DFT results

Q: What does DFT-r2SCAN give for CaSc2Pd4Zn (R-3m)?
A: The volume-normalized absorption cross section of a small nanosphere in water (400–700 nm) is 27 μm²/μm³ and the volume-normalized absorption cross section of a small nanosphere in water (700–1350 nm) is 6.7 μm²/μm³.

Q: What does DFT-r2SCAN give for Ca3Mg2Ag7 (R-3m)?
A: The volume-normalized absorption cross section of a small nanosphere in water (400–700 nm) is 52 μm²/μm³ and the volume-normalized absorption cross section of a small nanosphere in water (700–1350 nm) is 1.8 μm²/μm³.

Task: estimate the DFT-r2SCAN result for Hf3Cu4Sn4 (I-42m).
Answer: volume-normalized absorption cross section of a small nanosphere in water (400–700 nm) 12 μm²/μm³ and volume-normalized absorption cross section of a small nanosphere in water (700–1350 nm) 2.6 μm²/μm³

Task: estimate the DFT-r2SCAN result for Ca2Ag7Al12 (P-6).
Answer: volume-normalized absorption cross section of a small nanosphere in water (400–700 nm) 11 μm²/μm³ and volume-normalized absorption cross section of a small nanosphere in water (700–1350 nm) 3.7 μm²/μm³

Q: What does DFT-r2SCAN give for La4Ni3Ag (Pmm2)?
A: The volume-normalized absorption cross section of a small nanosphere in water (400–700 nm) is 17 μm²/μm³ and the volume-normalized absorption cross section of a small nanosphere in water (700–1350 nm) is 6.0 μm²/μm³.

Task: estimate the DFT-r2SCAN result for Ca2Rh5B2Bi (P4/mbm).
Answer: volume-normalized absorption cross section of a small nanosphere in water (400–700 nm) 17 μm²/μm³ and volume-normalized absorption cross section of a small nanosphere in water (700–1350 nm) 5.8 μm²/μm³

Task: estimate the DFT-r2SCAN result for La3Pt4In2Ge2 (P-3m1).
Answer: volume-normalized absorption cross section of a small nanosphere in water (400–700 nm) 20 μm²/μm³ and volume-normalized absorption cross section of a small nanosphere in water (700–1350 nm) 5.7 μm²/μm³

Q: What does DFT-r2SCAN give for Hf3Ru2Pt (P4/mmm)?
A: The volume-normalized absorption cross section of a small nanosphere in water (400–700 nm) is 15 μm²/μm³ and the volume-normalized absorption cross section of a small nanosphere in water (700–1350 nm) is 5.9 μm²/μm³.

Task: estimate the DFT-r2SCAN result for Ru4Zn3 (I4/mmm).
Answer: volume-normalized absorption cross section of a small nanosphere in water (400–700 nm) 6.5 μm²/μm³ and volume-normalized absorption cross section of a small nanosphere in water (700–1350 nm) 2.7 μm²/μm³

Task: estimate the DFT-r2SCAN result for Sr2Al3Sn (R-3m).
Answer: volume-normalized absorption cross section of a small nanosphere in water (400–700 nm) 17 μm²/μm³ and volume-normalized absorption cross section of a small nanosphere in water (700–1350 nm) 4.3 μm²/μm³

Q: What does DFT-r2SCAN give for Ta4NiP (P4/mcc)?
A: The volume-normalized absorption cross section of a small nanosphere in water (400–700 nm) is 10 μm²/μm³ and the volume-normalized absorption cross section of a small nanosphere in water (700–1350 nm) is 3.5 μm²/μm³.

Task: estimate the DFT-r2SCAN result for EuCuOSe (P4/nmm).
Answer: volume-normalized absorption cross section of a small nanosphere in water (400–700 nm) 2.8 μm²/μm³ and volume-normalized absorption cross section of a small nanosphere in water (700–1350 nm) 8.1 μm²/μm³